DFT results

Q: What does r²SCAN give for Ni7Zn3 intermetallic [No. 12]?
A: The density of states at the Fermi energy is 0.60 per eV per atom.